Formula & Space group & Theory & Result \\
\hline
holmium tantalate & C2/c & r2SCAN shifted to the HSE06 gap & refractive index in the long-wavelength limit 2.04; optical dielectric constant 4.17; refractive index at 589 nm 2.08; optical birefringence (λ → ∞) 0.091; birefringence value (Δn) at λ = 589 nm 0.099; Abbe number 44 \\
NaAg2AcF8 & I422 & r2SCAN shifted to the HSE06 gap & refractive index in the long-wavelength limit 1.62; optical dielectric constant 2.62; refractive index at 589 nm 1.65; optical birefringence (λ → ∞) 0.077; birefringence value (Δn) at λ = 589 nm 0.099; Abbe number 19 \\
SrCa5S6 & C2/m & r2SCAN shifted to the HSE06 gap & refractive index in the long-wavelength limit 2.12; optical dielectric constant 4.47; refractive index at 589 nm 2.19; optical birefringence (λ → ∞) 0.000; birefringence value (Δn) at λ = 589 nm 0.000; Abbe number 20 \\
TcNd6O12 & R-3 & r2SCAN shifted to the HSE06 gap & refractive index in the long-wavelength limit 2.18; optical dielectric constant 4.76; refractive index at 589 nm 2.26; optical birefringence (λ → ∞) 0.057; birefringence value (Δn) at λ = 589 nm 0.053; direct absorption edge (α = 1 μm⁻¹) 1.69 eV \\
C10H16BrN3 & Cc & r2SCAN+rVV10 shifted to the HSE06 gap & refractive index in the long-wavelength limit 1.68; optical dielectric constant 2.83; refractive index at 589 nm 1.71; optical birefringence (λ → ∞) 0.124; birefringence value (Δn) at λ = 589 nm 0.137; Abbe number 32 \\
C15H18N2O4S & P-1 & r2SCAN+rVV10 shifted to the HSE06 gap & refractive index in the long-wavelength limit 1.73; optical dielectric constant 2.98; refractive index at 589 nm 1.77; optical birefringence (λ → ∞) 0.239; birefringence value (Δn) at λ = 589 nm 0.281; Abbe number 21 \\
C16H20CuMo6N6O22 & P-1 & r2SCAN+rVV10 shifted to the HSE06 gap & refractive index in the long-wavelength limit 1.89; optical dielectric constant 3.58; refractive index at 589 nm 1.93; optical birefringence (λ → ∞) 0.220; birefringence value (Δn) at λ = 589 nm 0.236; Abbe number 35 \\
AmLaLiSbO6 & P-1 & r2SCAN shifted to the HSE06 gap & refractive index in the long-wavelength limit 1.95; optical dielectric constant 3.79; refractive index at 589 nm 1.98; optical birefringence (λ → ∞) 0.020; birefringence value (Δn) at λ = 589 nm 0.030; Abbe number 31 \\
C6H4N2O2S3 & P21/c & r2SCAN+rVV10 shifted to the HSE06 gap & refractive index in the long-wavelength limit 1.88; optical dielectric constant 3.52; refractive index at 589 nm 1.93; optical birefringence (λ → ∞) 0.214; birefringence value (Δn) at λ = 589 nm 0.243; Abbe number 20 \\
Sr3GeH2 & Cmcm & r2SCAN+rVV10 shifted to the HSE06 gap & refractive index in the long-wavelength limit 3.27; optical dielectric constant 10.7; refractive index at 589 nm 3.33; optical birefringence (λ → ∞) 0.210; birefringence value (Δn) at λ = 589 nm 1.759; direct absorption edge (α = 1 μm⁻¹) 0.90 eV \\
YGdRb2S4 & P-3m1 & r2SCAN+rVV10 shifted to the HSE06 gap & refractive index in the long-wavelength limit 2.16; optical dielectric constant 4.65; refractive index at 589 nm 2.26; optical birefringence (λ → ∞) 0.085; birefringence value (Δn) at λ = 589 nm 0.108; Abbe number 15 \\
PtNiF6 & Fm-3m & r2SCAN+U shifted to the HSE06 gap & refractive index in the long-wavelength limit 1.62; optical dielectric constant 2.62; refractive index at 589 nm 1.65; Abbe number 31; direct absorption edge (α = 1 μm⁻¹) 4.02 eV; calculated onset energy in excess of the band gap E_g 0.21 eV \\